Crystal	Case	Theory	Remark	Average tail tilt angle from the surface normal [deg]
bare rutile TiO$_2$(110)	ordered monolayer of the thiol C11H24OS (R-SH → RS* + H*, R = 11-hydroxyundecyl, H* on a surface anion), Γ = 3.49 molecules nm⁻², 2/cell	rev-vdW-DF2	this kind of calculation missed its lab check; sensitive to the slab's thickness; such tilts were far too large; protons moved, so the layer isn't quite the equation's product	56
bare RuAl(110) surface	ordered monolayer of the thiol C11H22S (R-SH → RS* + ½ H2, R = undec-10-enyl), Γ = 3.19 molecules nm⁻², 2/cell	rev-vdW-DF2	this kind of calculation missed its lab check; r2SCAN+rVV10's magnetism here may be an artefact; such tilts were far too large	54.5
bare AlN(10$\bar{1}$0) surface	ordered monolayer of the alcohol C10H5F17O (R-OH → RO* + H*, R = 1H,1H,2H,2H-perfluorodecyl, H* on a surface anion), Γ = 2.59 molecules nm⁻², 2/cell	rev-vdW-DF2	this kind of calculation missed its lab check; such tilts were far too large	48.5
4H-SiC(0001), with one OH on each top Si atom	ordered monolayer of the silanetriol C11H27NO3Si (O-H* + R-Si(OH)3 → O-Si(OH)2R* + H2O, R = 11-aminoundecyl), 4.88 molecules per nm², 2 per cell	rev-vdW-DF2	this kind of calculation missed its lab check; on the hexagonally stacked one of this polytype's two terraces; such tilts were far too large; the silanes aren't cross-linked	26.5
bare WC(0001), ending in W	ordered monolayer of the carboxylic acid C19H38O2 (R-COOH → RCOO* + ½ H2, R = octadecyl), 3.9 molecules per nm², 2 per cell	rev-vdW-DF2	this kind of calculation missed its lab check; such tilts were far too large; a carboxylate has bent over, and binds through its carbon too	44.5
clean Nb(110)	ordered monolayer of the thiol C12H26S (R-SH → RS* + ½ H2, R = dodecyl), Γ = 3.72 molecules nm⁻², 2/cell	rev-vdW-DF2	this kind of calculation missed its lab check; such tilts were far too large	47
clean Ta(110)	ordered monolayer of the sulfonic acid C12H26O3S (R-SO3H → RSO3* + ½ H2, R = dodecyl), Γ = 3.72 molecules nm⁻², 2/cell	rev-vdW-DF2	this kind of calculation missed its lab check; such tilts were far too large	50
clean Rh(111)	ordered monolayer of the phosphonic acid C10H6F17O3P (R-PO(OH)2 → RPO3H* + ½ H2, R = 1H,1H,2H,2H-perfluorodecyl), Γ = 3.22 molecules nm⁻², 2/cell	rev-vdW-DF2	this kind of calculation missed its lab check; such tilts were far too large	39